We ran rev-vdW-DF2 on the (10-10) surface of beta-Nb2C in P-31m (15.6 Å film) and found that its N(E) within ~0.2 eV of E_F is 0.531 states/eV per atom.

We ran HSE06 on the (100) surface of TiRh2Al in I4/mmm (4.1 Å film) (remark: doubtful: it includes the strain energy of another functional's geometry) and found that its surface formation energy is 2.32 J m-2.

When a Pb-for-Ga substitution in GaV2C in P63/mmc (1-in-8 replacement) is calculated with r2SCAN+SOC (remark: doubtful: it includes the strain energy of another functional's geometry), the ΔE_sub is 1.70 eV.

We ran PBEsol on Co2Mo2W(100) in I4mm (thickness t = 10.8 Å) and found that its magnetic moment per atom is 0.25 μ_B/atom.

When RhIr2Cr(100) in Ama2 (thickness t = 8.5 Å) is calculated with PBEsol+DMFT, the highest long-lived on-site d-electron moment in the paramagnetic (PM) phase is 2.671 Bohr magnetons and the largest unscreened (instantaneous) d-shell local moment is 3.240 Bohr magnetons.

We ran MACE-MPA-0+D3(BJ) (machine-learned potential) on NaAlP2Se6 in C2 and found that its formation energy per atom is -0.53 eV per atom.

When the (10-10) surface of Ca3Pt2In3 in P-62m (6.4 Å film) is calculated with r2SCAN (remark: doubtful), the N(E) within ~0.2 eV of E_F is 0.717 states/eV per atom.

We ran r2SCAN on an Y-for-Sr substitution in TaSrNO2 in I4cm (1-in-8 replacement) and found that its ΔE_sub is 0.13 eV.

When a neutral C vacancy (site 3 of 5) in Si6C5Ge in Pm (24-atom supercell, referenced to the pure elements) is calculated with SevenNet-l3i5 (machine-learned potential), the E_f is 2.52 eV.

When PbInZn4Hf6 in I4/mmm is calculated with PBEsol, the longitudinal sound speed in the polycrystalline material is 3.791 km/s, the transverse sound velocity v_t of the polycrystalline aggregate is 1.992 km/s and the Debye temperature from elastic wave velocities is 249.5 K.

When a neutral Co vacancy in Cu3Co3Te8 in R-3m (28-atom supercell, referenced to the pure elements) is calculated with PET-OMat-S (machine-learned potential), the E_f is 1.20 eV.

We ran HSE06 on a neutral Ti vacancy (site 2 of 2) in Ti3Ni4As4 in I-42m (33-atom cell, from the pure elements) (remark: doubtful: it includes the strain energy of another functional's geometry) and found that its E_f is 4.33 eV.